| Compound | Space group | Functional | Result | lab value |
|---|---|---|---|---|
| (112) tetragonal Zr$_{3}$Ir surface | I$\bar{4}$2m | r2SCAN | E$_{surf}$ 1.79 J/m^2 | - |
| pyrochlore Ca$_{2}$Ta$_{2}$O$_{7}$ | - | HSE06 | static dielectric constant 60.4 | Ca2Ta2O7 (monoclinic weberite polytype): static permittivity = 22.6 (ceramic, microwave frequency, corrected for porosity) |